RhSn4(101) surface [P4/nbm, no. 125], 8.5 Å slab by HSE06 => computed band gap 0.00 eV
AgGe2AsP2 [Cc, no. 9] by PBEsol => computed band gap 0.00 eV
Y4SnSiS2 [I-4m2] by HSE06 => computed band gap 0.00 eV
PuIn [P4/mmm], (110) surface, 11.0 Å film by PBEsol+SOC => computed band gap 0.00 eV
Pd8Si2P(110) surface [C2/m, no. 12], 3.9 Å slab by HSE06 => computed band gap 0.00 eV
AcFBrI [R3m, no. 160] by HSE06+D3(BJ) => computed band gap 4.56 eV
LiCaAs [Pnma], (001) surface, 15.7 Å film by HISS => computed band gap 1.38 eV
MgScIr2Ga2 [P-3m1, no. 164] by HSE06 => computed band gap 0.00 eV
Lu2Sc2Cu4O4Se3S [I4mm, no. 107] by r²SCAN => computed band gap 1.53 eV
ordered Sn0.5Ge0.5Bi2Te4 [Cm, no. 8] by HSE06@PBE => computed band gap 0.28 eV
SnGeTe3 [P-31m], sheet, 2 layers by HSE06 => computed band gap 0.00 eV
L12 Pt3Al by MS1 => computed band gap 0.00 eV
Fe6Co, film, in (11-20) orientation,, approx. thickness: 10 Å, orientation: {321} (parent cubic basis), substitution: Ru for outermost Fe by HSE06 => computed band gap 0.00 eV
Rh2Ga2Ge(10-10) surface [P-3m1, no. 164], 14.3 Å slab by r²SCAN => computed band gap 0.00 eV
MnCo5(110) surface [P4/mmm, no. 123], 6.9 Å slab by HSE03 => computed band gap 0.00 eV
NbCrTe5(001) surface [P21/m, no. 11], 20.1 Å slab by HSE06 => computed band gap 0.00 eV